Calculations on a free-standing HfO₂ slab (parent phase: monoclinic P21/c, orientation: (1̄11), cation layers: 3) (each face losing 4 O per 44 Å² and gaining 2 F for every O lost) with r2SCAN+rVV10 (remark: not checked against measurements) yield a surface excess stress parallel to the cell edge of length 6.69 Å (positive values indicate tension) of -0.13 N/m, a surface stress ⊥ 6.69 Å cell edge (+ tensile, − compressive) of -1.30 N/m and an unsigned shear surface stress along the cell's 6.69 Å side of 0.58 N/m.